{"formula": "Fe3IrPt2", "sg": "P4/mmm", "xc": "r2SCAN", "states at the Fermi level [per eV per atom]": 0.52}